Computed values

formula	space group	theory	optical constant n at 193 nm	imaginary part of the refractive index at 193 nm	mean long-wavelength refractive index	optical birefringence (extraordinary minus ordinary)
Mg-Hf-Ir-Al compound MgHfIrAl	No. 216	GGA-PBEsol	1.596	2.814	4.247	0.000